Calculated properties

## YInSe₂ (R-3m, #166)
WC results
remark: doubtful
m_e*: 0.60 m_e

## BaSr₃Ag₄Sb₄ (C2/m, #12)
r2SCAN meta-GGA results
remark: doubtful: the gap is so narrow that the bands may be inverted
m_e*: 0.27 m_e

## Mg₄InGaNb₂N₈ (Pm, #6)
mBEEF results
m_e*: 1.38 m_e

## Te₄SbAs₃I₄ (Cm, #8)
rVV10 results
remark: doubtful
m_e*: 0.22 m_e

## BeMg₄S₄Te (R3m, #160)
HSE06 hybrid DFT results
m_e*: 0.27 m_e

## Be₄Mg₃Se₂Te₅ (R3m, #160)
HSE06 hybrid DFT results
remark: doubtful
m_e*: 0.25 m_e

## RbSrTlCl₆ (P312, #149)
mTASK results
m_e*: 2.70 m_e

## CdPSeS₂ (C2/m, #12)
r2SCAN+D4 results
m_e*: 0.27 m_e